Simulation summary

crystal; system; theory; remark; harmonic wavenumber [cm-1]
α-cristobalite SiO₂(101) slab bearing 4.9 single silanols (≡Si-OH) per square nanometer of surface; "band of the Si-O stretch of OH bonded to Si (the lower in wavenumber of 2 such; one mode per cell) at the reacting site after the step O-SiMe3* + SiH(NMe2)3 → O-SiH(NMe2)2* + SiMe3(NMe2) (earlier: SiMe3(NMe2) binds at O-H and loses NMe2 as HNMe2), cell area 1.6 nm²"; GGA-PBEsol; "such values missed their lab check in r2SCAN+rVV10; the product may have lower forms"; 896